PbNi₂V₂O₈ (I4₁cd) by r2SCANh => magnetic moment 0.0 μB per atom
CdBeO₂ (I4̄2d) by DFT-r2SCAN => shear modulus 61 GPa, Young's modulus 162 GPa